Calculated properties

Calculations on the gas-phase dissociative electron attachment e⁻ + SiMeBr2 → SiMeBr + Br⁻ with CCSD(T)//ωB97X-D3(BJ) (remark: not checked against measurements) yield a 0 K thermochemical limit for the reaction of -0.68 eV. Calculations on the reaction Si2H6(g) + H* → SiH3* + SiH4(g) (exchange with a surface group; the molecule's Si atom gives one of its own H atoms to the leaving group, and takes the surface's) at a surface Si atom on H-terminated Si0.75Ge0.25(001)-(2×1), pseudomorphically strained to Si (−1.0%) (periodic surface cell, 2.36 nm²) with ωB97M-V//r2SCAN+rVV10 with a CCSD(T) cluster correction (remark: not checked against measurements; one random arrangement of the alloy) yield an energy of adsorption before reaction, with negative values for bound states of -0.48 eV, an energy of reaction between isolated reactants and isolated products of -0.34 eV, an E(adsorbed products) − E(separated reactants), before desorption of -0.55 eV and an energy of desorption of the gaseous product of 0.21 eV. Calculations on the Co interstitial in 3C-SiC (F-43m, cubic) with DD-RSH-CAM (remark: a lower state may be missing; a charge may not be stable; this method missed its lab check on levels) yield a ZPL energy for electron capture by the +2 charge state of 2.21 eV, a lattice reorganization energy λ (e⁻ capture, initial q = +2) of 0.23 eV, a luminescence band maximum for radiative capture of an electron by the defect with charge +2 of 1.98 eV and a photoluminescence linewidth at 300 K for recombination of a conduction-band electron with the defect in charge state +2 of 0.44 eV. Calculations on gaseous IrCp(C2H4)(CO) (name: carbonyl(cyclopentadienyl)(ethylene)iridium) with r2SCAN-D4//ωB97X-D3(BJ) (remark: not checked against measurements; the ion is at best metastable) yield a vertical detachment energy (VDE) of the anion of 0.80 eV. With r2SCAN on PBEsol geometries, we obtain for randomly placed Ta vacancies in Ta2N (P-3m1) (6.1 per 100 lattice sites, or 9% of the Ta sites) an approx. Ta share of PDOS(EF) of 93 % and an approx. N share of PDOS(EF) of 7 %. With HISS + one-dimensional multiphonon theory with HSE06 coupling, we obtain for vanadium at the In position in cubic In2O3 (In site with O coordination number 6 and average bond distance 2.19 Å, supercell moment 0 μB for charge +2, 1 μB for charge +1) (remark: other routes probably dominate; such values missed their lab check badly, and real capture can be far faster) an electron capture cross-section σn at 300 K via direct multiphonon emission, defect charge q = +2 before capture of 1.6e-17 cm². Calculations on N2O on CH2CHCH2-precovered Ir(111) (2.9 CH2CHCH2/nm²) (cell cross-section 1.03 nm^2) with rev-vdW-DF2 yield a nearest surface Ir distance from adsorbate N of 2.00 Å, a nearest surface Ir distance from adsorbate O of 2.07 Å, an intra-adsorbate N–N bond length of 1.21 Å and a r(N–O) within the adsorbate of 1.37 Å. With rev-vdW-DF2, we obtain for SiHCl2 adsorbed on Si-terminated ZrSi2(021) (axes c < a < b) a net QTAIM charge on the adsorbate of -0.42 e, an adsorption-induced work function change at a coverage of one adsorbate per 0.92 nm² of 0.08 eV and a top harmonic vibrational frequency of the adsorbed species of 1746 1/cm. With PBEsol (partly with r2SCAN force constants) + T-matrix and Boltzmann transport, we obtain for S on P's site in zinc-blende AlP (F-43m) (charge +1, no free-carrier scattering, 1e20 defects/cm³) (remark: the same calculation in r2SCAN missed its lab check on dopants that give free carriers; the defect's scattering is probably a little low) a κL reduction at 300 K of 5.3 % and an extra thermal resistivity at T = 300 K of 0.67 m K/kW. Calculations on polar orthorhombic (Pca21) Hf0.5Zr0.5O2 with Lu on 12.5% of the cation sites and Ta on 12.5% of the cation sites (stress-free, one quasi-random Hf12Zr12Lu4Ta4O64 cell, uniform polarization reversal with oxygen crossing the cation planes, through Pbcm) with r²SCAN (remark: the same calculation in r2SCAN+rVV10 missed its lab check; real films switch at far lower fields) yield an intrinsic switching field from the maximum slope of the energy path, forward of 17.2 MV/cm and an Ec,int from the path's maximum slope, backward direction of 17.7 MV/cm. Calculations on the gas-phase dissociation GeMe3(NCO) → GeMe3 + NCO with r2SCAN-D4//ωB97X-D3(BJ) (remark: not checked against measurements) yield a BDE at 0 K of 4.37 eV. With LAK with a full core hole on r2SCAN geometries, we obtain for an O atom (neighbours Zn at 1.91 Å (which has 4 O), Zn at 2.06 Å (5 O), Zn at 2.08 Å (4 O), In at 2.15 Å (5 O)) in amorphous oxide of In and Zn in the atomic ratio 1:3 (melt-quench model no. 1, without defects, 1 eV smearing, energy calibration from the experimental ZnO peak position) (remark: not checked against measurements; a learned potential made the glass) an oxygen K-edge photoabsorption cross section at peak 1 of 3 of 0.83 Mb, a cross section at the 2nd of 3 maxima in the O K-edge NEXAFS of 0.78 Mb and an O K-edge absorption cross section at the 3rd of 3 peaks of 0.66 Mb. With r2SCAN+rVV10, we obtain for a cluster of 6 Ir atoms on a single layer of 1T-PtSe2 (energetically preferred flat adsorption geometry) a shortest Ir-Ir distance in the cluster of 2.42 Å, a nearest-neighbor distance to a surface Se atom of 2.27 Å, a cluster net charge from Bader analysis of -0.19 e, a sum of the Hirshfeld spin moments of the cluster atoms of 0.5 μB and an adhesion energy of the cluster to the support, without cluster relaxation energy (positive = attractive) of 6.95 eV. With BEEF-vdW on rescaled rev-vdW-DF2 geometries, we obtain for Cl_Si in tetragonal MoSi2(110) (Mo/Si termination, site depth 4.5 Å) (remark: the same calculation in rev-vdW-DF2 missed its lab check on pure metals) an E_f(Cl_Si) vs. HCl(g) − 0.5 H2(g) and solid Si of 4.24 eV. Calculations on gaseous Cu2(C14H25N2O)2 (C14H25N2O has SMILES COC(=NC1CCCCC1)[N-]C1CCCCC1) (from the crystal with space group P21/c, 2 formula units per primitive cell) with rev-vdW-DF2 yield a dipole moment μ of 0.07 D, a Cu-N bond length (avg.) of 1.872 Å and a mean bridged Cu-Cu distance of 2.450 Å. With PBE0-D3(BJ)//ωB97X-D3(BJ), we obtain for the reaction SiH3(g) + e⁻ → SiH2(g) + H⁻(g) (remark: not checked against measurements) a 0 K thermochemical limit for the reaction of 2.45 eV. With optB88-vdW//rev-vdW-DF2, we obtain for the reaction SiI2N(CH3)2* → SiIN(CH3)2* + I* on Si-terminated C49-TiSi2(021) (axes a < c < b) (remark: the same calculation in rev-vdW-DF2 missed its lab check) a transition-state energy relative to the adsorbed reactant of 0.18 eV. With r2SCAN-D4//ωB97X-D3(BJ), we obtain for the gas-phase protolysis Co(CH2CHCH2)(CO)3 + HCl → CoCl(CO)3 + CH3CHCH2 (remark: the same calculation in ωB97M-V missed its lab check on activation energies; part of the path wasn't followed, so the barrier may be higher) a ΔH‡(298 K) relative to separated reactants on the singlet surface of 54.8 kJ mol⁻¹. With rev-vdW-DF2//r2SCAN+rVV10, we obtain for the reaction C2H4(g) → C2H4* (addition to dangling bonds; one C atom bonds to each site) at the two atoms of one dimer (bare Ge and bare Ge) on otherwise H-covered Ge(001)-2×1 (2.56 nm² cell) (remark: r2SCAN+rVV10 missed its lab check on barriers) an activation energy from the adsorbed state of 0.29 eV, a transition state energy with respect to the isolated reactants of -0.28 eV and a reverse activation energy of 0.87 eV. Calculations on an In atom (bonded to 5 O; 3.66 Å from the defect) at interstitial H (charge -1; as a hydroxyl; nearest metals In at 2.6 Å, Ga at 2.6 Å, Ga at 3.1 Å, In at 3.3 Å and Ga at 3.4 Å) in amorphous InGaZnO4 of low density (5.53 g/cm³) with LAK on r2SCAN geometries (remark: such values missed their lab check, which had only other elements; a learned potential made the glass; metals trap two of the electrons, and in HSE06 such forms are almost never as stable as charge +1) yield a ¹¹⁵In nuclear quadrupole coupling constant (C_Q) of -199 MHz. With r²SCAN, we obtain for an O atom (bonded to 3 In and 1 Zn; 3.19 Å from the defect) at interstitial H (charge +1; as a hydroxyl; nearest metals Ga at 2.5 Å, In at 2.5 Å, In at 2.6 Å, Ga at 2.7 Å and In at 2.8 Å) in amorphous oxide with a metal composition of In:Ga:Zn = 4:2:3 (remark: not checked against measurements; a learned potential made the glass; without the cell's charged background, about 0.2 eV higher per unit of positive charge; with the core hole its sign may differ) an initial-state O 1s binding energy relative to the average for oxygen in the defect-free film of 0.12 eV and an initial-state O 1s core-level binding energy shift relative to the same atom in the defect-free structure of 0.30 eV. Calculations on the reaction CH3CH2CH2CH2* → CH3CH2CH2CH* + H* on Al/Ir-terminated IrAl(110) with optB88-vdW//rev-vdW-DF2 (remark: not checked against measurements) yield an energy of reaction with all species adsorbed separately of 0.06 eV. With scalar-relativistic PBE0, we obtain for a free pair of neutral lithium and vanadium atoms (lowest potential curve found, separated-atom asymptote set to zero) (remark: not checked against measurements) an interaction energy ΔE_int at 0.07 Å of 8781.4 eV, an interaction energy ΔE_int at 0.1 Å of 5198.3 eV, an interaction energy ΔE_int at 0.125 Å of 3666.4 eV, an interaction energy ΔE_int at 0.15 Å of 2721.5 eV, an interaction energy ΔE_int at 0.2 Å of 1638.9 eV and an interaction energy ΔE_int at 0.25 Å of 1047.8 eV. Calculations on the gas-phase reaction Si(CH3)3(N(CH3)2) + Si(OH)(NH2)3 → Si(CH3)3(OSi(NH2)3) + HN(CH3)2 (second reactant: a molecular model of a silanol on nitride; surface modeled: silicon nitride) with PBE0-D3(BJ)//ωB97X-D3(BJ) (remark: not checked against measurements) yield a ΔH‡(298 K) relative to separated reactants on the singlet surface of 50.5 kJ mol⁻¹.